Simulation summary

Cu1 Ni2 Ta1 [P4/mmm] was studied in hybrid DFT (HSE06), where its calculated bandgap equals 0.00 eV.